DFT results

Calculations on zinc on the thallium site in Tl2AlF5 [Cmcm] (1 out of 8) with LDA yield a net μ_spin per cell of 1 μ_B and a largest local magnetic moment (spin contribution) of 0.735 μ_B.
With PET-MAD-S 1.6 (machine-learned potential), we obtain for a neutral Ti vacancy (site 3 of 3) in Ti4Ni2P3 [Amm2] (36-atom cell, from the pure elements) a ΔEf of 2.54 eV.
Calculations on Li2PbGeS3Se [Cm] with PBEsol yield a CBM effective mass of 0.36 m_0.
With optB88-vdW, we obtain for germanium on the aluminum site in Sc3AlO [Pm-3m] (1 out of 8) (remark: doubtful: it includes the strain energy of another functional's geometry) a ΔE_sub of -0.15 eV.